1. BaAu3Ga4 in P4/mmm: r2SCAN meta-GGA volume 21.5 A^3/atom
2. HgI₂Cl in P1, #1: r2SCAN+rVV10 volume 35.9 A^3/atom
3. Ba2CeNbO6 in C2/m: r2SCAN+U volume 16.0 A^3/atom
4. GaCo₂Zr₂ in C2/c, #15: r2SCAN meta-GGA volume 16.0 A^3/atom
5. Al₂ZnIr₂CoZr₃ in Amm2, #38: r2SCAN meta-GGA volume 16.7 A^3/atom
6. Rh₅Ni₄ in I4/mmm, #139: r2SCAN meta-GGA volume 12.6 A^3/atom
7. Ba2ZnSi2 in C2/m: r2SCAN meta-GGA volume 28.5 A^3/atom
8. C₁₈H₁₃Br₃N₂O in P-1, #2: r2SCAN+rVV10 volume 11.4 A^3/atom
9. SnAgSe in P2₁/c, #14: r2SCAN+rVV10 volume 24.6 A^3/atom
10. Au₄CaSi₂ in Cmmm, #65: r2SCAN meta-GGA volume 18.6 A^3/atom
11. URa₄S₆ in R-3c, #167: r2SCAN+rVV10 volume 31.8 A^3/atom
12. NbMgTeO₆ in P-31c, #163: r2SCAN meta-GGA volume 11.9 A^3/atom
13. KZnSeF in P63mc: r2SCAN meta-GGA volume 22.2 A^3/atom
14. Sc₂Y₃ in R-3m, #166: r2SCAN meta-GGA volume 30.2 A^3/atom
15. SrB₅O₇F₃ in Cmc2₁, #36: r2SCAN meta-GGA volume 11.0 A^3/atom
16. KSbClF₃ in Pbca, #61: r2SCAN meta-GGA volume 19.8 A^3/atom
17. PdCoTi₂ in P4/mmm, #123: r2SCAN meta-GGA volume 14.6 A^3/atom
18. SnK₂AsO in P2₁/m, #11: r2SCAN+rVV10 volume 25.4 A^3/atom
19. SnCrCsF₆ in Cm, #8: r2SCAN+U volume 18.3 A^3/atom
20. CuBa₃Te₂O₉ in P-3m1, #164: r2SCAN meta-GGA volume 14.3 A^3/atom
21. AlAuMoTi in Pmmm, #47: r2SCAN meta-GGA volume 15.6 A^3/atom
22. In₄PdMg in I4/mcm, #140: r2SCAN meta-GGA volume 22.2 A^3/atom
23. NpCaCsCl₆ in P-31c, #163: r2SCAN+rVV10 volume 36.1 A^3/atom
24. Hf₃ScTe₈ in R-3m, #166: r2SCAN+rVV10 volume 31.4 A^3/atom